DFT results

Q: What does MACE-MPA-0 (machine-learned potential) give for the (010) surface of LaCO (space group C2/m) (7.9 Å film)?
A: The E_surf is 0.88 J m⁻².

Task: estimate the HSE06 result for Ba2Rh(110) surface (space group P42/mnm) (10.1 Å film) (remark: doubtful: it includes the strain energy of another functional's geometry).
Answer: E_surf 0.30 J m⁻²